First-principles data

[PBE0-D3(BJ)//ωB97X-D3(BJ)] F-loss channel forming TiFCl⁻ in DEA to gaseous TiF2Cl (remark: not checked against measurements; a ground state's spin is unsure): reaction threshold energy from thermochemistry at 0 K = 5.11 eV
[PBE0-D3(BJ)//ωB97X-D3(BJ)] reaction SiClBr3(g) + e⁻ → SiBr3⁺(g) + Cl(g) + 2e⁻ (remark: not checked against measurements): reaction threshold energy from thermochemistry at 0 K = 12.06 eV
[ωB97M-V//ωB97X-D3(BJ)] gas-phase ion-pair formation e⁻ + Ta(NtBu)Cl → TaCl⁻ + NtBu⁺ (rearranged) + e⁻ (remark: not checked against measurements; includes a large, rough spin-orbit shift; spin-contaminated): reaction threshold energy from thermochemistry at 0 K = 10.63 eV
[B2GP-PLYP-D3(BJ)//ωB97X-D3(BJ)] gas-phase dissociative ionization e⁻ + LaH(vinyl)2 → La(vinyl)2 + H⁺ + 2 e⁻ (remark: not checked against measurements): reaction threshold energy from thermochemistry at 0 K = 16.43 eV
[B2GP-PLYP-D3(BJ)//ωB97X-D3(BJ)] gas-phase dissociative ionization e⁻ + MoO2(NMe2) → MoO2 + NMe2⁺ + 2 e⁻ (remark: not checked against measurements; a ground state's spin is unsure; the ion is taken intact, though it has a lower isomer): reaction threshold energy from thermochemistry at 0 K = 12.82 eV
[PBE0-D3(BJ)//ωB97X-D3(BJ)] gas-phase dissociative ionization e⁻ + InMe(acac) → In(acac)⁺ + CH3 + 2 e⁻, acac: acetylacetonato (remark: not checked against measurements): reaction threshold energy from thermochemistry at 0 K = 8.52 eV
[ωB97M-V//ωB97X-D3(BJ)] neutral loss of AsH3 on electron ionization of gaseous AlCl3(AsH3) (products: AlCl3⁺ + AsH3 + 2 e⁻) (remark: not checked against measurements): reaction threshold energy from thermochemistry at 0 K = 11.99 eV
[ωB97M-V//ωB97X-D3(BJ)] gas-phase dissociative electron attachment e⁻ + Si(OMe)3(OtBu) → Si(OMe)3 + OtBu⁻ (remark: not checked against measurements): reaction threshold energy from thermochemistry at 0 K = 3.71 eV